isolated Co adatom on a pseudomorphic Ru monolayer on Mo(110) by r²SCAN+rVV10 (remark: not checked against measurements; the adatom is partly embedded, or the surface buckles under it; probably depends on the cell's size; the added element's arrangement is assumed) → lowest-barrier direction's hop activation energy 0.529 eV, activation barrier for atomic exchange between the adatom and the surface layer 0.752 eV
a single V adatom on Ru(10-10) by DFT-PBEsol (remark: the same calculation in r2SCAN+rVV10 missed its lab check on barriers) → lowest-barrier direction's hop activation energy 0.282 eV, Ea for hopping along the second-fastest diffusion direction 0.875 eV